Computed values

r2SCAN run on a-InGaZnO4 (cooling rate 3 K/ps), Zn atom (bonded to 4 O at 2.00 to 2.06 Å), defect-free, melt-quenched sample 4 (remark: such values missed their lab check; a learned potential made the glass) finished: ⁶⁷Zn quadrupole coupling C_Q (eQV_zz/h) = 9.4 MHz, electric field gradient asymmetry parameter = 0.55